| compound | system | functional | shortest B-Rh distance [Å] | Bader charge of the B solute [e] | expansion normal to the boundary, relative to the clean one [Å] |
|---|---|---|---|---|---|
| B at the Σ5 [001] symmetric tilt grain boundary with (210) boundary plane in fcc Rh | solute in interstitial positions, 3.1 per nm² of boundary area | DFT (r2SCAN) | 2.05 | 0.24 | 0.17 |